{"compound": "hexagonal chromium nitride", "space_group": "P6_3/mmc, No. 194", "system": "(11-20) facet, 6.6 Å thin film", "method": "LDA", "computed bandgap [eV]": 0.00}
{"compound": "tetragonal Sr4Sb2N", "space_group": "I4/mmm, No. 139", "method": "PET-OMat-S (machine-learned potential)", "Hill shear modulus [GPa]": 18.66, "polycrystalline Young's modulus (Hill) [GPa]": 48.19, "elastic tensor component C11 [GPa]": 61.17, "elastic tensor component C12 [GPa]": 26.87, "elastic tensor component C13 [GPa]": 25.46, "elastic tensor component C33 [GPa]": 68.10}